When ZrPt3B [Pm-3m] is calculated with HSE06, the near-Fermi-level density of states (DOS, window half-width ≈ 0.2 eV) is 0.610 states/eV per atom.